{"compound": "CuHgSeCl", "space_group": "#55", "method": "r²SCAN", "calculated band gap [eV]": 0.7}